Computed values

ordered Mg0.5Zn0.5Te (No. 6) by DFT (PBEsol) => formation enthalpy -0.6 eV atom⁻¹
Ru6Co8CuAg (No. 1) by hybrid DFT (HSE06) (remark: doubtful: it includes the strain energy of another functional's geometry) => formation enthalpy 0.2 eV atom⁻¹
Ag2Pt3Cu3 (No. 166) by BEEF-vdW => formation enthalpy 0.0 eV atom⁻¹
Sr2P (No. 166) by hybrid DFT (HSE06) (remark: doubtful: it includes the strain energy of another functional's geometry) => formation enthalpy -0.9 eV atom⁻¹
YIr3AlB (No. 194) by BEEF-vdW => formation enthalpy -0.6 eV atom⁻¹
AgLi2AsTe4 (No. 121) by DFT (PBEsol) => formation enthalpy -0.2 eV atom⁻¹
Sm2SbO2 (No. 139) by MACE-MPA-0 (machine-learned potential) => formation enthalpy -2.8 eV atom⁻¹
Sc2ZrNiCu2Al3 (No. 38) by DFT (r2SCAN) => formation enthalpy -0.6 eV atom⁻¹